zinc-blende aluminum nitride by DD-r2SCANH => DD-r²SCANH direct–fundamental gap difference Eg,dir − Eg 1.00 eV
CaZr(BO3)2 in R-3 by DD-r2SCANH with spin-orbit coupling => DD-r²SCANH direct–fundamental gap difference Eg,dir − Eg 0.00 eV
scheelite-type LuVO4 in I41/a by DD-r2SCANH with spin-orbit coupling => DD-r²SCANH direct–fundamental gap difference Eg,dir − Eg 0.00 eV
CaC2 in P2/m by DD-r2SCANH => DD-r²SCANH direct–fundamental gap difference Eg,dir − Eg 0.03 eV
vanadium pentoxide in C2/m by DD-r2SCANH => DD-r²SCANH direct–fundamental gap difference Eg,dir − Eg 0.20 eV
BiNbO4 in Cc by DD-r2SCANH with spin-orbit coupling => DD-r²SCANH direct–fundamental gap difference Eg,dir − Eg 0.18 eV